Computed values

ZrGeO4 (space group I41/a), Rh substituting for Zr, 1 in 8 by r2SCAN+rVV10 → net spin moment of the cell 1 μB, largest spin moment on one atom 0.599 μB
Pt2Al3 (space group P-3m1), Mo substituting for Pt, 1 in 18 by r²SCAN → density of states within about 0.4 eV of the Fermi level 0.266 states/eV per atom
monoclinic Mg$_{4}$Pt$_{5}$Sn$_{6}$ (space group Cm), neutral missing Mg atom (site 4 of 4), supercell of 45 atoms by HSE → density of states within about 0.4 eV of the Fermi level 0.351 states/eV per atom
Sc4ZrCu (space group P4/mmm) by GGA-PBEsol → density of states within about 0.4 eV of the Fermi level 1.333 states/eV per atom
tetragonal Hf$_{2}$Ti$_{4}$In$_{2}$C (space group I4/mmm), (101) face, 19.6 Å thick film by LDA → density of states within about 0.2 eV of the Fermi level 1.100 states/eV per atom
monoclinic Ag$_{2}$Zn$_{3}$Ga$_{2}$ (space group C2/m), (001) face, 6.5 Å thick film by HSE (remark: doubtful) → work function 4.57 eV
KLiCu2Cl4 (space group I222), neutral Cl vacancy, 32-atom cell by HSE12 (remark: doubtful: the result may have an error that comes from the set-up or the analysis) → largest spin moment on one atom 0.127 μB
monoclinic Pt$_{4}$Ag (space group C2/m), (001) face, 17.9 Å thick film by r²SCAN → surface energy 2.08 J/m²
Au4Cu5Zn, (100) film, about 13 Å thick (on the ordered crystal's own axes), with Hg for the outermost Au by HSE (remark: doubtful) → density of states within about 0.2 eV of the Fermi level 0.185 states/eV per atom
tetragonal BeCN$_{2}$ (space group I$\bar{4}$m2), substitutional Ge on the C site, 1 in every 9 substituted by r²SCAN → substitution energy 4.06 eV
MgCd2Te3 (space group Cc) by HSE → theoretical band gap 2.08 eV
orthorhombic WIr$_{2}$Co (space group Ama2) by RPA@r2SCAN (remark: doubtful: it includes the strain energy of another functional's geometry) → energy of formation -0.22 eV per atom